Formula & System & Theory & Remark & Perpendicular distance between facing atomic planes of neighbouring layers [angstrom] \\
\hline
a parallel bilayer of MgBr2 on SnSe2 in AbC AbC stacking & sites lettered from the bottom, anions in capitals, strained to a common lattice & optB86b-vdW & not checked against measurements; sensitive to the choice of valence shells & 3.210 \\